| Compound | Symmetry | Functional | Remark | ΔEf [eV/atom] |
|---|---|---|---|---|
| CdNiSnSe4 | I-4, no. 82 | WC | not the ground state | -0.22 |